Simulation summary

* interstitial O₂ in low-density a-InGaZnO₄ (5.24 g/cm³), void-adjacent site whose q = 0 configuration is triplet O₂ with neither O metal-bound: HSE (remark: a learned potential made the glass; not checked against measurements, and a related check on crystals missed; one site in one model; includes a lasting rearrangement of the glass) effective correlation energy U -0.57 eV